DFT results

At the DFT-r2SCAN level, orthorhombic calcium silver oxide Ca3AgO4 in Cmmm shows a mean electron effective mass of 3.40 electron masses. At the r2SCAN+U level, triclinic iron technetium fluoride FeTc2F8 in P-1 shows a mean Bader basin volume (Fe) of 9.8 Å³, a mean Bader basin volume (Tc) of 11.8 Å³ and a mean Bader basin volume (F) of 14.3 Å³. At the DFT-r2SCAN level, orthorhombic terbium platinum silicide TbPtSi in Pnma shows a plasma frequency of 4.06 eV, a rms Fermi velocity of 5.28 ×10⁵ m/s, a resistivity times mean free path of 16.7 ×10⁻¹⁶ Ω m², a lowest plasma frequency of 3.39 eV, a highest plasma frequency of 5.01 eV and a resistivity times mean free path along best axis of 10.6 ×10⁻¹⁶ Ω m². According to r2SCAN+rVV10, monoclinic BaPt(CN)4·4H2O in C2/c has a volume of 11 Å³ per atom. At the DFT-r2SCAN level, Rb2NaAl6F21 in C2 shows a field gradient Vzz (Rb) of 1.54 ×10²¹ V/m², a field gradient's asymmetry (Rb) of 0.55, a quadrupole coupling size (Rb) of 4.98 MHz, a highest NQR line (Rb) of 2.61 MHz, a field gradient Vzz (Na) of 0.84 ×10²¹ V/m² and a field gradient's asymmetry (Na) of 0.29. According to r2SCAN+rVV10, Sc2HI3 in C2/m has a states at Fermi level with spin-orbit coupling of 0.21 per eV per atom. According to DFT-r2SCAN, orthorhombic intermetallic LaGa4Al in Cmcm has a shear modulus of 25.9 GPa, a Young's modulus of 68.8 GPa, a Poisson ratio of 0.33, a density of 6.09 g/cm³, a hydrostatic bulk modulus of 67.0 GPa and a universal anisotropy index of 0.72. At the DFT-r2SCAN level, hexagonal intermetallic HfPdGa in P-62c shows a field gradient Vzz (Hf) of 11.2 ×10²¹ V/m², a field gradient's asymmetry (Hf) of 0.82, a quadrupole coupling size (Hf) of 912 MHz, a highest NQR line (Hf) of 181 MHz, a field gradient Vzz (Ga) of -3.71 ×10²¹ V/m² and a field gradient's asymmetry (Ga) of 0.94.